{"compound": "WSnS2Se2", "space_group": "P-6m2", "method": "PBE+D3(BJ)", "DOS within ~0.2 eV of EF [states/eV per atom]": 0.294}
{"compound": "intermetallic AuAgAl4", "space_group": "Cccm", "system": "on the lattice of AuCuAl4", "method": "DFT (PBEsol)", "⟨dNN⟩ [Å]": 2.563, "average nearest-neighbor distance at the 10-coordinate Ag site [Å]": 2.636}
{"compound": "intermetallic NiAuIn2", "space_group": "P2/m", "system": "+0.75% biaxial strain in the (100) plane", "method": "DFT (PBE)", "V/N [A^3/atom]": 20.6}
{"compound": "YInH6O6", "space_group": "P-6", "method": "DFT (PBEsol)", "length of lattice vector a [Å]": 6.409, "c-axis lattice parameter [Å]": 3.294, "ρ_calc [g cm⁻³]": 4.334, "⟨dNN⟩ [Å]": 1.171}